Relaxed structures from a DFT study of Au on Al's site at the Al core of the 90° Shockley partial in AlSb (F-43m)

They can include metastable forms and reference structures, such as a clean host or a free molecule. Learned potentials proposed many of the starting structures, and made any amorphous part.

The defect in the dipole's cell (Al287AuSb288, charge -2), relaxed in r2SCAN:
576
Lattice="21.3824 -21.4636 0.0156 23.9224 21.4636 -0.0279 0 0 17.4789" pbc="T T T"
Sb 22.267 -18.332 0.028
Al 24.766 -17.432 0.021
Sb 24.656 -14.754 0.014
Sb 17.078 -14.743 0.02
Al 19.607 -13.848 0.02
Sb 11.961 -11.179 0.025
Sb 19.568 -11.164 0.016
Al 22.096 -10.274 0.012
Sb 22.128 -7.594 0.013
Al 32.146 -6.752 0.009
Al 9.364 -6.685 0.024
Al 17.089 -6.679 0.006
Al 24.655 -6.696 0.006
Sb 32.201 -4.079 0.005
Sb 9.267 -4.01 0.029
Sb 17.213 -3.998 -0.002
Sb 24.783 -4.017 0.006
Al 4.177 -3.127 0.028
Al 19.781 -3.111 0.009
Sb 20.144 -0.447 0.005
Al 22.678 0.466 0.003
Sb 23.001 3.134 -0.002
Sb 38.597 3.086 0.02
Al 33.318 3.939 0.039
Al 25.553 4.031 0.001
Al 41.118 4.038 0.005
Al 18.042 4.126 0.016
Sb 33.332 6.646 0.013
Sb 25.688 6.709 0.004
Sb 18.214 6.775 0.008
Al 20.715 7.637 0.01
Al 28.23 7.586 0.008
Al 35.879 7.571 0.001
Sb 20.731 10.305 0.006
Sb 28.265 10.27 0.005
Al 15.731 11.136 0.015
Al 23.237 11.194 0.003
Al 30.799 11.162 0.009
Sb 15.701 13.786 0.041
Sb 30.765 13.848 0
Sb 23.191 13.867 0.001
Al 18.19 14.696 -0.011
Al 25.702 14.758 0
Sb 25.587 17.433 -0.003
Al 20.555 18.323 -0.009
Al 34.729 -3.285 0.143
Sb 3.807 -0.457 0.115
Al 8.663 0.418 0.071
Al 1.266 0.46 0.062
Sb 15.538 3.324 0.096
Al 15.07 0.719 0.336
Sb 35.278 -0.673 0.6
Al 12.72 0.65 1.418
Sb 13.323 -3.906 2.036
Sb 37.864 -0.652 1.974
Al 13.261 -6.608 2.128
Sb 31.328 -0.492 2.114
Al 26.499 0.455 2.137
Sb 11.943 3.155 2.09
Al 7.106 4.073 2.124
Al 9.519 7.61 2.092
Sb 18.497 -18.319 2.211
Al 21.008 -17.417 2.21
Sb 20.883 -14.742 2.202
Sb 28.398 -14.729 2.161
Al 15.76 -13.89 2.205
Al 23.398 -13.852 2.194
Sb 15.754 -11.184 2.196
Sb 23.353 -11.175 2.192
Sb 30.847 -11.198 2.155
Al 33.361 -10.359 2.167
Al 18.294 -10.274 2.202
Al 25.864 -10.275 2.188
Al 10.697 -10.241 2.215
Sb 33.339 -7.712 2.18
Sb 18.331 -7.582 2.205
Sb 25.887 -7.601 2.188
Sb 10.707 -7.527 2.205
Al 20.876 -6.694 2.199
Al 28.403 -6.716 2.177
Sb 5.493 -4.004 2.221
Sb 21.008 -4.011 2.204
Sb 28.502 -4.04 2.178
Al 38.263 -3.29 2.185
Al 31.021 -3.168 2.19
Al 15.963 -3.061 2.169
Al 23.558 -3.107 2.19
Sb 23.919 -0.44 2.179
Al 19.021 0.461 2.225
Al 42.802 0.476 2.19
Sb 4.638 3.117 2.181
Sb 19.264 3.138 2.183
Sb 26.835 3.124 2.172
Al 37.187 3.889 2.192
Al 21.784 4.038 2.191
Al 29.428 3.973 2.185
Sb 37.141 6.613 2.183
Sb 21.932 6.714 2.196
Sb 29.512 6.67 2.183
Sb 14.463 6.796 2.198
Al 16.972 7.624 2.197
Al 24.449 7.614 2.194
Al 32.067 7.556 2.212
Sb 16.979 10.277 2.203
Sb 24.486 10.293 2.192
Sb 32.093 10.265 2.194
Al 19.473 11.178 2.193
Al 27.009 11.187 2.191
Sb 19.426 13.844 2.195
Sb 26.979 13.87 2.19
Al 21.92 14.749 2.187
Al 29.504 14.776 2.192
Sb 21.798 17.42 2.184
Al 24.287 18.33 2.179
Sb 23.941 21.003 2.192
Al 35.838 -6.869 2.264
Sb 35.812 -4.232 2.345
Al 8.018 -3.05 2.253
Sb 16.532 -0.438 2.256
Al 5.113 0.457 2.273
Sb 34.536 3.046 2.269
Al 14.378 4.158 2.271
Sb 7.71 -0.375 2.423
Al 33.812 0.45 2.483
Sb 12.77 -0.42 3.946
Al 29.596 -10.328 4.345
Sb 14.508 -7.526 4.348
Al 12.161 -3.014 4.276
Sb 41.493 -0.455 4.309
Al 38.897 0.441 4.31
Al 10.725 4.119 4.275
Sb 10.732 6.773 4.291
Sb 22.267 -18.332 4.392
Al 24.769 -17.432 4.381
Sb 17.074 -14.758 4.385
Sb 24.646 -14.76 4.377
Al 19.603 -13.858 4.386
Al 27.149 -13.867 4.362
Sb 11.964 -11.19 4.391
Sb 19.57 -11.175 4.381
Sb 27.09 -11.2 4.367
Al 22.097 -10.283 4.378
Al 14.49 -10.236 4.372
Sb 29.582 -7.671 4.361
Sb 22.131 -7.603 4.377
Al 32.097 -6.862 4.362
Al 17.07 -6.657 4.39
Al 24.654 -6.699 4.372
Al 9.452 -6.553 4.396
Sb 32.108 -4.226 4.359
Sb 39.463 -4.081 4.42
Sb 17.166 -3.968 4.4
Sb 24.78 -4.022 4.37
Sb 9.481 -3.821 4.402
Al 4.141 -3.135 4.392
Al 19.755 -3.099 4.386
Al 27.309 -3.122 4.366
Sb 3.77 -0.463 4.39
Sb 27.64 -0.455 4.362
Al 15.268 0.414 4.425
Al 30.198 0.398 4.356
Al 1.238 0.458 4.388
Al 22.7 0.459 4.393
Sb 15.57 3.096 4.375
Sb 23.034 3.129 4.368
Sb 30.675 3.067 4.395
Sb 38.563 3.109 4.368
Sb 8.236 3.251 4.362
Al 18.06 4.02 4.381
Al 25.582 4.026 4.364
Al 41.105 4.022 4.359
Sb 33.326 6.639 4.419
Sb 18.176 6.694 4.379
Sb 25.712 6.71 4.368
Al 20.68 7.6 4.378
Al 28.254 7.598 4.368
Al 35.878 7.558 4.376
Al 13.221 7.658 4.364
Sb 13.212 10.299 4.366
Sb 20.709 10.274 4.379
Sb 28.298 10.293 4.368
Al 15.731 11.123 4.393
Al 23.216 11.177 4.376
Al 30.834 11.21 4.376
Sb 15.707 13.765 4.426
Sb 23.171 13.853 4.376
Sb 30.84 13.918 4.368
Al 18.175 14.717 4.388
Al 25.682 14.748 4.371
Sb 25.557 17.423 4.368
Al 20.534 18.34 4.362
Al 34.555 -3.285 4.5
Sb 20.14 -0.436 4.454
Al 33.294 3.932 4.468
Al 8.829 0.663 4.7
Sb 34.131 -0.672 4.851
Al 11.185 0.649 5.783
Sb 11.91 3.164 6.432
Sb 30.833 -11.186 6.537
Sb 13.312 -3.9 6.548
Sb 31.478 -0.651 6.456
Al 42.723 0.453 6.536
Al 14.395 4.053 6.518
Sb 14.443 6.719 6.527
Al 9.487 7.623 6.49
Sb 26.968 13.85 6.549
Al 29.491 14.75 6.546
Sb 23.923 21.018 6.543
Sb 18.466 -18.332 6.579
Al 20.988 -17.435 6.577
Sb 20.871 -14.755 6.574
Sb 28.37 -14.722 6.571
Al 23.39 -13.867 6.568
Al 15.803 -13.845 6.572
Sb 15.776 -11.155 6.553
Sb 23.341 -11.189 6.565
Al 18.312 -10.266 6.567
Al 25.853 -10.292 6.553
Al 33.339 -10.319 6.56
Al 10.699 -10.249 6.577
Sb 33.322 -7.679 6.57
Sb 18.347 -7.583 6.562
Sb 25.866 -7.62 6.558
Sb 10.707 -7.535 6.576
Al 28.382 -6.75 6.552
Al 35.825 -6.827 6.611
Al 20.888 -6.696 6.563
Al 13.257 -6.607 6.553
Sb 28.459 -4.081 6.556
Sb 5.466 -4.037 6.563
Sb 21.016 -4.019 6.559
Al 30.983 -3.272 6.553
Al 38.19 -3.168 6.59
Al 7.978 -3.072 6.564
Al 23.562 -3.116 6.558
Al 15.924 -3.045 6.612
Sb 23.915 -0.451 6.569
Sb 37.924 -0.49 6.576
Al 4.895 0.446 6.609
Al 18.826 0.455 6.628
Al 26.446 0.466 6.552
Sb 4.596 3.122 6.564
Sb 19.279 3.113 6.566
Sb 26.814 3.132 6.562
Sb 34.745 3.09 6.625
Al 21.8 4.017 6.556
Al 29.395 4.002 6.563
Al 37.28 4.012 6.588
Al 7.059 4.083 6.569
Sb 21.927 6.698 6.556
Sb 29.503 6.691 6.56
Sb 37.2 6.701 6.561
Al 16.947 7.596 6.56
Al 24.447 7.597 6.552
Al 32.056 7.573 6.591
Sb 16.966 10.257 6.579
Sb 24.483 10.277 6.554
Sb 32.09 10.276 6.567
Al 19.461 11.17 6.564
Al 27.006 11.169 6.552
Sb 19.418 13.839 6.575
Al 21.908 14.761 6.557
Sb 21.787 17.438 6.557
Al 24.28 18.342 6.552
Sb 35.777 -4.188 6.656
Sb 7.381 -0.451 6.652
Sb 16.22 -0.377 6.778
Al 35.457 0.488 6.784
Sb 11.144 -0.444 8.288
Al 11.791 -3.04 8.63
Al 30.287 0.397 8.648
Al 10.727 4.107 8.609
Sb 27.082 -11.178 8.746
Al 14.499 -10.272 8.743
Al 29.595 -10.326 8.733
Sb 29.58 -7.672 8.741
Sb 14.54 -7.577 8.714
Al 24.649 -6.703 8.748
Sb 24.77 -4.024 8.749
Al 27.298 -3.116 8.738
Sb 34.187 -0.655 8.75
Sb 27.687 -0.454 8.708
Al 22.676 0.46 8.738
Sb 8.293 3.114 8.719
Sb 30.69 3.07 8.723
Sb 15.649 3.249 8.692
Al 25.559 4.027 8.75
Al 41.099 4.029 8.748
Al 18.129 4.094 8.748
Sb 18.208 6.748 8.742
Sb 25.695 6.705 8.742
Sb 10.722 6.758 8.673
Al 13.223 7.626 8.7
Al 20.709 7.628 8.739
Al 28.236 7.585 8.746
Sb 13.215 10.272 8.714
Sb 20.727 10.295 8.743
Sb 28.27 10.27 8.742
Al 23.232 11.192 8.737
Sb 30.772 13.85 8.74
Sb 23.186 13.866 8.735
Al 25.697 14.758 8.734
Sb 25.582 17.434 8.728
Al 20.515 18.34 8.742
Sb 22.253 -18.339 8.767
Al 24.751 -17.44 8.768
Sb 24.642 -14.764 8.757
Sb 17.076 -14.749 8.762
Al 19.603 -13.852 8.762
Al 27.132 -13.836 8.752
Sb 11.96 -11.188 8.767
Sb 19.566 -11.168 8.757
Al 22.094 -10.28 8.752
Sb 22.123 -7.599 8.754
Al 32.086 -6.835 8.762
Al 9.37 -6.679 8.762
Al 17.092 -6.687 8.753
Sb 32.117 -4.204 8.759
Sb 39.428 -4.053 8.782
Sb 9.274 -4 8.763
Sb 17.219 -4.007 8.754
Al 34.573 -3.253 8.828
Al 4.172 -3.124 8.76
Al 19.785 -3.118 8.753
Sb 3.788 -0.457 8.837
Sb 20.142 -0.453 8.757
Sb 41.563 -0.453 8.755
Al 8.659 0.427 8.799
Al 1.239 0.452 8.774
Sb 23.007 3.127 8.76
Sb 38.583 3.082 8.765
Al 33.315 3.886 8.795
Sb 33.335 6.609 8.761
Al 35.874 7.559 8.75
Al 15.716 11.152 8.756
Al 30.804 11.162 8.754
Sb 15.679 13.808 8.79
Al 18.156 14.746 8.75
Al 38.99 0.395 8.866
Al 15.085 0.672 9.049
Al 12.721 0.66 10.122
Sb 13.319 -3.904 10.763
Sb 11.928 3.168 10.756
Al 14.355 4.181 10.777
Sb 18.492 -18.324 10.949
Sb 20.881 -14.747 10.943
Sb 28.394 -14.729 10.919
Al 15.758 -13.893 10.947
Al 23.394 -13.858 10.94
Sb 15.754 -11.187 10.937
Sb 23.347 -11.182 10.936
Sb 30.848 -11.199 10.914
Al 33.365 -10.357 10.928
Al 18.292 -10.277 10.945
Al 25.856 -10.283 10.936
Sb 33.345 -7.715 10.926
Sb 25.874 -7.611 10.933
Sb 10.707 -7.529 10.944
Al 20.873 -6.698 10.942
Al 28.388 -6.731 10.924
Al 13.261 -6.609 10.861
Sb 28.479 -4.057 10.922
Al 30.99 -3.177 10.921
Al 15.955 -3.053 10.918
Al 23.547 -3.113 10.934
Sb 31.322 -0.508 10.907
Sb 37.578 -0.468 10.947
Sb 23.868 -0.443 10.937
Al 26.425 0.46 10.883
Al 42.811 0.468 10.912
Sb 4.626 3.116 10.935
Sb 26.824 3.124 10.927
Al 37.201 3.878 10.949
Al 21.768 4.033 10.949
Al 29.42 3.98 10.92
Al 7.09 4.073 10.896
Sb 37.143 6.605 10.93
Sb 21.93 6.708 10.924
Sb 29.509 6.674 10.926
Sb 14.461 6.813 10.898
Al 9.517 7.609 10.885
Al 16.972 7.632 10.921
Al 24.447 7.611 10.925
Sb 16.976 10.287 10.932
Sb 24.486 10.291 10.923
Sb 32.096 10.252 10.936
Al 19.471 11.186 10.925
Al 27.008 11.187 10.924
Sb 19.424 13.851 10.924
Sb 26.979 13.87 10.922
Al 21.918 14.754 10.92
Al 29.503 14.776 10.926
Sb 21.798 17.423 10.912
Al 24.287 18.329 10.911
Sb 23.95 21.002 10.918
Al 21 -17.422 10.951
Al 10.696 -10.244 10.954
Sb 18.33 -7.586 10.953
Al 35.81 -6.753 10.985
Sb 35.781 -4.095 11.036
Sb 5.49 -4.004 10.952
Sb 21 -4.016 10.953
Al 8.014 -3.054 10.985
Al 38.216 -3.049 10.959
Sb 16.512 -0.419 11.018
Al 5.104 0.457 10.997
Al 19.012 0.462 10.979
Sb 34.573 2.974 11.01
Sb 19.237 3.139 10.97
Al 32.073 7.536 10.953
Sb 7.7 -0.381 11.144
Al 33.939 0.334 11.169
Sb 12.741 -0.439 12.647
Al 39.065 0.418 12.935
Al 12.15 -3.032 13.005
Al 30.081 0.434 13.022
Sb 15.405 3.164 12.962
Al 10.832 4.068 13.027
Sb 22.267 -18.332 13.135
Al 24.768 -17.434 13.135
Sb 17.083 -14.75 13.125
Sb 24.647 -14.762 13.124
Al 19.608 -13.854 13.127
Al 27.149 -13.871 13.116
Sb 11.961 -11.194 13.132
Sb 19.572 -11.174 13.123
Sb 27.09 -11.204 13.114
Al 22.097 -10.283 13.12
Al 29.597 -10.335 13.099
Al 14.487 -10.236 13.111
Sb 29.581 -7.682 13.105
Sb 22.128 -7.605 13.12
Sb 14.504 -7.524 13.086
Al 32.1 -6.888 13.105
Al 24.649 -6.703 13.116
Al 9.448 -6.557 13.134
Al 17.064 -6.649 13.133
Sb 32.092 -4.258 13.083
Sb 39.469 -4.053 13.104
Sb 17.154 -3.956 13.15
Sb 24.768 -4.028 13.115
Sb 9.471 -3.825 13.138
Al 4.146 -3.136 13.127
Al 19.746 -3.096 13.133
Al 27.293 -3.133 13.104
Sb 3.786 -0.464 13.123
Sb 27.566 -0.461 13.095
Sb 41.623 -0.448 13.095
Al 1.261 0.462 13.109
Sb 23.01 3.132 13.127
Sb 30.667 3.072 13.128
Sb 38.599 3.09 13.114
Sb 8.306 3.254 13.101
Al 25.561 4.033 13.108
Al 41.111 4.033 13.1
Al 17.939 4.051 13.139
Sb 10.789 6.733 13.051
Sb 18.176 6.715 13.107
Sb 25.702 6.715 13.108
Al 13.283 7.626 13.123
Al 20.685 7.599 13.104
Al 28.244 7.606 13.103
Al 35.876 7.552 13.114
Sb 13.232 10.281 13.109
Sb 20.715 10.273 13.104
Sb 28.292 10.298 13.105
Al 15.731 11.164 13.114
Al 23.22 11.177 13.107
Al 30.831 11.209 13.109
Sb 15.7 13.814 13.125
Sb 23.179 13.852 13.104
Sb 30.836 13.917 13.104
Al 18.179 14.747 13.107
Al 25.687 14.747 13.104
Sb 25.564 17.422 13.099
Al 20.552 18.344 13.098
Sb 20.114 -0.432 13.215
Al 15.199 0.475 13.17
Al 22.669 0.463 13.15
Al 33.314 3.877 13.191
Sb 33.333 6.601 13.159
Al 34.524 -3.302 13.258
Al 8.804 0.643 13.427
Sb 34.077 -0.681 13.748
Al 11.148 0.545 14.539
Sb 31.425 -0.658 15.038
Sb 38.008 -0.478 15.197
Sb 12.002 2.978 15.151
Al 9.525 7.601 15.231
Sb 18.482 -18.325 15.32
Al 20.997 -17.428 15.321
Sb 20.878 -14.75 15.315
Sb 28.397 -14.728 15.31
Al 23.393 -13.861 15.31
Al 15.802 -13.845 15.306
Sb 15.773 -11.154 15.292
Sb 23.344 -11.185 15.307
Sb 30.855 -11.199 15.278
Al 18.309 -10.265 15.305
Al 25.855 -10.288 15.295
Al 33.363 -10.333 15.307
Al 10.697 -10.245 15.314
Sb 33.347 -7.682 15.312
Sb 18.344 -7.583 15.3
Sb 25.872 -7.618 15.3
Sb 10.705 -7.532 15.315
Al 28.388 -6.752 15.291
Al 35.851 -6.829 15.344
Al 20.885 -6.697 15.303
Al 13.255 -6.602 15.291
Sb 28.462 -4.087 15.291
Sb 5.464 -4.038 15.304
Sb 21.013 -4.021 15.301
Sb 13.304 -3.893 15.287
Al 30.982 -3.281 15.257
Al 38.242 -3.161 15.289
Al 7.977 -3.079 15.308
Al 23.558 -3.115 15.301
Sb 23.905 -0.45 15.316
Al 26.43 0.478 15.293
Al 42.848 0.474 15.268
Sb 4.63 3.126 15.305
Sb 19.191 3.139 15.309
Sb 26.809 3.141 15.296
Al 21.738 4.023 15.297
Al 29.385 4.02 15.282
Al 37.302 4.002 15.307
Al 7.109 4.073 15.308
Au 14.446 4.076 15.271
Sb 14.588 6.74 15.256
Sb 21.913 6.702 15.296
Sb 29.496 6.704 15.295
Sb 37.2 6.693 15.299
Al 24.436 7.598 15.292
Al 32.053 7.576 15.311
Al 17.02 7.691 15.293
Sb 17 10.334 15.299
Sb 24.478 10.279 15.293
Sb 32.088 10.279 15.299
Al 19.499 11.196 15.29
Al 27.002 11.169 15.292
Sb 26.966 13.85 15.289
Sb 19.448 13.853 15.28
Al 29.489 14.749 15.285
Al 21.936 14.767 15.291
Sb 21.818 17.436 15.283
Al 24.307 18.343 15.29
Sb 24.011 21.023 15.293
Sb 35.823 -4.183 15.384
Al 15.907 -3.003 15.35
Sb 7.378 -0.457 15.403
Al 4.894 0.446 15.353
Al 18.789 0.476 15.376
Sb 34.76 3.065 15.393
Sb 16.174 -0.32 15.519
Al 35.544 0.477 15.639
Sb 11.141 -0.48 17.066
Al 30.351 0.442 17.332
Al 10.864 4.057 17.341
Al 11.787 -3.066 17.388
Sb 27.751 -0.452 17.402
Al 39.157 0.434 17.389
Sb 8.379 3.114 17.448
Sb 30.701 3.105 17.438
Sb 10.783 6.717 17.391
Al 13.293 7.573 17.423
Al 27.147 -13.822 17.478
Sb 27.107 -11.157 17.479
Al 14.499 -10.264 17.481
Al 29.622 -10.289 17.458
Sb 14.538 -7.57 17.453
Sb 29.632 -7.621 17.475
Sb 39.482 -4.11 17.458
Al 27.316 -3.114 17.471
Sb 41.675 -0.459 17.462
Sb 13.237 10.236 17.455
